First-principles data

crystal	symmetry	system	functional	remark	result
reduced-density amorphous InGaZnO4 (ρ = 4.75 g cm⁻³)	-	Zn atom (bonded to 4 O; 2.26 Å from the defect) at an O vacancy (charge +2; the missing O was bonded to 2 In and 2 Zn; nearest metals Zn at 1.9 Å, Zn at 2.3 Å, In at 2.3 Å, In at 3.0 Å and Zn at 3.3 Å)	r2SCAN	not checked against measurements; a learned potential made the glass; the structure isn't a minimum in HSE06; includes a lasting rearrangement of the glass; without the cell's charged background, about 0.2 eV higher per unit of positive charge; with the core hole its sign may differ	initial-state Zn 1s core-level binding energy shift relative to the Zn average in the defect-free film 0.17 eV; initial-state Zn 1s core-level shift (CLS) from the same atom's binding energy in the pristine structure 0.27 eV
alpha-quartz SiO2	P3221	Se on O's site, charge -1, spin 1/2, about C1 symmetry, nucleus: Si with 3 O at 1.67 to 1.69 Å and 1 Se at 2.43 Å, with the most spin	HSE06	this charge is never the stable one; the isotropic part lacks core polarization	²⁹Si isotropic hyperfine coupling constant -1056 MHz; ²⁹Si anisotropic hyperfine parameter b (with A∥ = a + 2b) -38.3 MHz